Simulation summary

* monoclinic Ba2Sr2AgAuO4F2 in Cm, no. 8, superlattice with 2/2 periodicity: SevenNet-l3i5 (machine-learned potential) atomic volume 22 A^3/atom
* orthorhombic BaLiCuO2 in Imma, no. 74, superlattice with 1/1 periodicity: DFT-r2SCAN atomic volume 16 A^3/atom